When the gas-phase dissociative ionization e⁻ + GaCl2(OMe) → GaCl(OMe) + Cl⁺ + 2 e⁻ is calculated with PBE0-D3(BJ)//ωB97X-D3(BJ) (remark: not checked against measurements), the thermodynamic energy threshold E_thr at 0 K is 17.11 eV.

We ran ωB97M-V//ωB97X-D3(BJ) on the gas-phase dissociative ionization e⁻ + HfCp2Br2 → HfCp2Br + Br⁺ + 2 e⁻ (remark: not checked against measurements) and found that its thermodynamic energy threshold E_thr at 0 K is 15.61 eV.

We ran ωB97M-V//ωB97X-D3(BJ) on H⁻ formation from gaseous CrH2 by electron-induced ion-pair dissociation, leaving CrH⁺ (remark: not checked against measurements) and found that its thermodynamic energy threshold E_thr at 0 K is 8.90 eV.

When the gas-phase electron-impact dissociative ionization NbI2 + e⁻ → I⁺ + NbI + 2e⁻ is calculated with B2GP-PLYP-D3(BJ)//ωB97X-D3(BJ) (remark: not checked against measurements; includes a large, rough spin-orbit shift), the thermodynamic energy threshold E_thr at 0 K is 13.93 eV.

We ran r2SCAN-D4//ωB97X-D3(BJ) on the gas-phase ion-pair formation e⁻ + Me2S → SMe⁻ + CH3⁺ + e⁻ (parent molecule: dimethyl sulfide) (remark: not checked against measurements) and found that its thermodynamic energy threshold E_thr at 0 K is 11.30 eV.

We ran r2SCAN-D4//ωB97X-D3(BJ) on the gas-phase dissociative electron attachment e⁻ + GeMe2I2 → GeMe2I⁻ + I (remark: not checked against measurements) and found that its thermodynamic energy threshold E_thr at 0 K is 0.73 eV.

We ran CCSD(T)//ωB97X-D3(BJ) on the reaction SiClBr2I(g) + e⁻ → SiClBrI⁻(g) + Br(g) (remark: not checked against measurements) and found that its thermodynamic energy threshold E_thr at 0 K is 0.60 eV.

We ran PBE0-D3(BJ)//ωB97X-D3(BJ) on the gas-phase dissociative ionization e⁻ + TiF4(PMe3) → TiF3(PMe3) + F⁺ + 2 e⁻ (remark: not checked against measurements) and found that its thermodynamic energy threshold E_thr at 0 K is 22.63 eV.

We ran ωB97M-V//ωB97X-D3(BJ) on the gas-phase dissociative electron attachment e⁻ + CuCl(vtms) → Cu(vtms) + Cl⁻ (vtms: vinyltrimethylsilane) (remark: not checked against measurements) and found that its thermodynamic energy threshold E_thr at 0 K is 1.58 eV.

We ran CCSD(T)//ωB97X-D3(BJ) on the gas-phase dissociative ionization e⁻ + AlCl2(OH2) → AlCl2 + H2O⁺ + 2 e⁻ (remark: not checked against measurements) and found that its thermodynamic energy threshold E_thr at 0 K is 13.36 eV.

We ran r2SCAN-D4//ωB97X-D3(BJ) on the gas-phase electron-impact dissociative ionization ZrOCl2 + e⁻ → O⁺ + ZrCl2 + 2e⁻ (remark: not checked against measurements) and found that its thermodynamic energy threshold E_thr at 0 K is 21.25 eV.

We ran r2SCAN-D4//ωB97X-D3(BJ) on the gas-phase ion-pair formation e⁻ + GaMe(Me-amd) → GaMe⁺ + Me-amd⁻ + e⁻ (Me-amd: N,N'-dimethylacetamidinato) (remark: not checked against measurements) and found that its thermodynamic energy threshold E_thr at 0 K is 8.50 eV.

When the gas-phase ion-pair formation e⁻ + Se(tBu)Cl → SeCl⁻ + tBu⁺ + e⁻ is calculated with B2GP-PLYP-D3(BJ)//ωB97X-D3(BJ) (remark: not checked against measurements), the thermodynamic energy threshold E_thr at 0 K is 6.86 eV.

We ran ωB97M-V//ωB97X-D3(BJ) on the gas-phase dissociative electron attachment e⁻ + BMe(OH2) → B(OH2)⁻ (as loosely held pieces) + CH3 (remark: not checked against measurements) and found that its thermodynamic energy threshold E_thr at 0 K is -1.76 eV.

When SnH3⁻ formation by dissociative electron capture in gaseous SnH3(vinyl) with loss of a C2H3 radical is calculated with ωB97M-V//ωB97X-D3(BJ) (remark: not checked against measurements), the thermodynamic energy threshold E_thr at 0 K is 1.36 eV.

We ran PBE0-D3(BJ)//ωB97X-D3(BJ) on the gas-phase dissociative electron attachment e⁻ + Ga(allyl)3 → Ga(allyl)2⁻ + allyl (remark: not checked against measurements) and found that its thermodynamic energy threshold E_thr at 0 K is 0.75 eV.

When the gas-phase electron-impact dissociative ionization SiFClBr2 + e⁻ → Cl⁺ + SiFBr2 + 2e⁻ is calculated with B2GP-PLYP-D3(BJ)//ωB97X-D3(BJ) (remark: not checked against measurements), the thermodynamic energy threshold E_thr at 0 K is 17.49 eV.

When the gas-phase dissociative ionization e⁻ + SiCpCl3 → SiCpCl2⁺ + Cl + 2 e⁻ is calculated with r2SCAN-D4//ωB97X-D3(BJ) (remark: not checked against measurements), the thermodynamic energy threshold E_thr at 0 K is 11.08 eV.

We ran CCSD(T)//ωB97X-D3(BJ) on Sc⁺ production in the gas phase through e⁻ + ScI → Sc⁺ + I + 2e⁻ (remark: not checked against measurements; includes a large, rough spin-orbit shift; a ground state's spin is unsure) and found that its thermodynamic energy threshold E_thr at 0 K is 9.41 eV.

We ran r2SCAN-D4//ωB97X-D3(BJ) on dissociative electron ionisation of an isolated TeOBr molecule into TeO⁺, atomic bromine and 2 outgoing electrons (remark: not checked against measurements) and found that its thermodynamic energy threshold E_thr at 0 K is 11.62 eV.

When the NH2⁻ + GaH2 fragmentation channel in DEA to gaseous GaH2(NH2) is calculated with B2GP-PLYP-D3(BJ)//ωB97X-D3(BJ) (remark: not checked against measurements), the thermodynamic energy threshold E_thr at 0 K is 3.35 eV.

When the gas-phase dissociative electron attachment e⁻ + nOctSH → CH3CH2CH2CH2CH2CH2CH2⁻ + CH2SH (parent molecule: 1-octanethiol) is calculated with B2GP-PLYP-D3(BJ)//ωB97X-D3(BJ) (remark: not checked against measurements), the thermodynamic energy threshold E_thr at 0 K is 3.49 eV.

We ran ωB97M-V//ωB97X-D3(BJ) on the gas-phase dissociative ionization e⁻ + Hf(EtCp) → Hf⁺ + EtCp + 2 e⁻ (remark: not checked against measurements; spin-contaminated; an atom's spin-orbit lowering may be too small) and found that its thermodynamic energy threshold E_thr at 0 K is 10.61 eV.

We ran B2GP-PLYP-D3(BJ)//ωB97X-D3(BJ) on the gas-phase dissociative ionization e⁻ + SnH2(tBu) → SnH2⁺ (as loosely held pieces) + tBu + 2 e⁻ (remark: not checked against measurements) and found that its thermodynamic energy threshold E_thr at 0 K is 8.98 eV.

When the gas-phase dissociative electron attachment e⁻ + GeMeCl3 → GeCl3⁻ + CH3 is calculated with PBE0-D3(BJ)//ωB97X-D3(BJ) (remark: not checked against measurements), the thermodynamic energy threshold E_thr at 0 K is -0.49 eV.

When the gas-phase dissociative electron attachment e⁻ + GaEt2Cl → GaEt2⁻ + Cl is calculated with PBE0-D3(BJ)//ωB97X-D3(BJ) (remark: not checked against measurements), the thermodynamic energy threshold E_thr at 0 K is 3.72 eV.

When the gas-phase dissociative ionization e⁻ + HfCl4(PH3) → HfCl4⁺ + PH3 + 2 e⁻ is calculated with r2SCAN-D4//ωB97X-D3(BJ) (remark: not checked against measurements), the thermodynamic energy threshold E_thr at 0 K is 11.59 eV.

We ran B2GP-PLYP-D3(BJ)//ωB97X-D3(BJ) on the gas-phase dissociative electron attachment e⁻ + FeF(CO)2 → Fe(CO)2⁻ + F (remark: not checked against measurements; a ground state's spin is unsure; spin-contaminated) and found that its thermodynamic energy threshold E_thr at 0 K is 4.03 eV.

We ran PBE0-D3(BJ)//ωB97X-D3(BJ) on the gas-phase dissociative ionization e⁻ + nPrCOOH → CH2C(O)OH⁺ (rearranged) + C2H5 + 2 e⁻ (parent molecule: butyric acid) and found that its thermodynamic energy threshold E_thr at 0 K is 11.84 eV.

We ran r2SCAN-D4//ωB97X-D3(BJ) on the gas-phase electron-impact dissociative ionization Pt(CO)2(OH2) + e⁻ → CO⁺ + Pt(CO)(OH2) + 2e⁻ (remark: not checked against measurements) and found that its thermodynamic energy threshold E_thr at 0 K is 15.03 eV.

When F⁻ formation from gaseous SnFCl3 by electron-induced ion-pair dissociation, leaving SnCl3⁺ is calculated with ωB97M-V//ωB97X-D3(BJ) (remark: not checked against measurements), the thermodynamic energy threshold E_thr at 0 K is 9.93 eV.

We ran ωB97M-V//ωB97X-D3(BJ) on the gas-phase dissociative ionization e⁻ + BBr3(thf) → BBr3⁺ + THF + 2 e⁻ (thf: tetrahydrofuran) (remark: not checked against measurements) and found that its thermodynamic energy threshold E_thr at 0 K is 11.25 eV.